Calculated properties

With vdW-DF-cx, we obtain for a (100)-oriented surface of O'3-sodium nickel oxide in #12 (5.0 Å film) a largest local magnetic moment (spin contribution) of 0.623 μB.